Computed values

| Crystal | Symmetry | Case | Method | Result |
|---|---|---|---|---|
| cubic AlN | F-43m | under [110] uniaxial tensile stress | r2SCAN meta-GGA | transverse strain (perpendicular to the load and to [001], at 1% tensile strain) 0.1 %; transverse strain (perpendicular to the load and to [001], at 2.5% tensile strain) 0.3 %; transverse strain (perpendicular to the load and to [001], at 5% tensile strain) 0.8 %; transverse strain (perpendicular to the load and to [001], at 7.5% tensile strain) 1.2 %; transverse strain (perpendicular to the load and to [001], at 10% tensile strain) 1.7 %; transverse strain (perpendicular to the load and to [001], at 12.5% tensile strain) 2.1 % |
| Mo | Im-3m | ordered substitutional alloy with P occupying 1/16 of the Mo sites, Mo15P (Pm-3m), neutral cell, [100] uniaxial tension with lateral and shear stresses relaxed | r2SCAN meta-GGA | transverse strain (along [010], at 1% tensile strain) -0.3 %; transverse strain (along [010], at 2.5% tensile strain) -0.7 %; transverse strain (along [010], at 5% tensile strain) -1.4 %; transverse strain (along [010], at 7.5% tensile strain) -2.2 %; transverse strain (along [010], at 10% tensile strain) -2.9 %; transverse strain (along [010], at 12.5% tensile strain) -3.7 % |